Ru on Cu sites at the (211) twin boundary in θ-CuAl2, solute concentration at the boundary of 1 atom/0.74 nm² | RPBE (remark: not checked against measurements) | segregation energy from a substitutional site in bulk CuAl2 (negative if bound) (most stable site) -0.33 eV